r²SCAN gives cleavage through a sheet of interstitial H in the (111) plane of CoSi2 (Fm-3m) (fluorite-type structure, 2.05 H per nm² or 1 per 4 primitive cells of the plane, neutral cell, cut between atomic planes 1.53 Å apart, with Si outermost on both sides, with H in the crystal before cleaving) a Bader charge of H of -0.29 e, a shortest H-Co distance of 1.45 Å and an expansion normal to the sheet of 0.00 Å.

LAK on r2SCAN geometries gives an O atom (bonded to 1 In and 2 Ga; 3.35 Å from the defect) at interstitial H (charge +1; as a hydroxyl; nearest metals Ga at 2.6 Å, In at 2.7 Å, In at 2.8 Å, In at 2.8 Å and Ga at 3.1 Å) in In-Ga-O in the amorphous phase (In:Ga at. ratio 2:1) (remark: such values missed their lab check; a learned potential made the glass) a quadrupole coupling C_Q of ¹⁷O of 5.82 MHz.